DFT results

* CoAg6Sn (No. 47): r²SCAN calculated VBM–CBM gap 0.00 eV
* CsBI4 (No. 62): HSE06 calculated VBM–CBM gap 3.51 eV
* CoGa2 (No. 123): LDA calculated VBM–CBM gap 0.00 eV
* HfTa3Mn3Fe4Zn (No. 156): r²SCAN calculated VBM–CBM gap 0.00 eV
* La4Tc3O10(OH)4 (No. 5): HSE06 calculated VBM–CBM gap 2.75 eV
* CuIn4O3(OH)9 (No. 1): HSE06 calculated VBM–CBM gap 2.62 eV
* PbFe4O7 (No. 11): HSE06 calculated VBM–CBM gap 3.15 eV
* Nb2InSn (No. 44): r²SCAN calculated VBM–CBM gap 0.00 eV